Calculated properties

r2SCAN+rVV10//rev-vdW-DF2 predicts that the reaction AlBr2Cl* → AlBr2* + Cl* on Al-terminated Al3Ti(110) (remark: this method puts whole depositions too far uphill) has a reaction energy (each species adsorbed separately) of 0.16 eV.
RPBE//rev-vdW-DF2 predicts that dissociation of adsorbed CH3CNCH into adsorbed CH3CNC and an adsorbed H atom on Ni-terminated δ-Ni2Si(100) (axes b < a < c) (remark: not checked against measurements) has a reaction energy (each species adsorbed separately) of 0.40 eV.
optB88-vdW//r2SCAN+rVV10 gives the reaction OH* + H2 → H* + H2O on Cu2O(100) with 5.6 bridging OH per nm² (a model of copper's native oxide) (1.43 nm² cell) (remark: not checked against measurements; the gaseous product is hardly bound there) a reaction energy (from the separated reactants to the adsorbed products) of 0.64 eV.
r2SCAN+rVV10//rev-vdW-DF2 predicts that the Al(CH3)F2* fragmentation step giving AlF2* + CH3* on an Mo(110) slab (remark: this method puts whole depositions too far uphill) has a reaction energy (each species adsorbed separately) of -0.29 eV.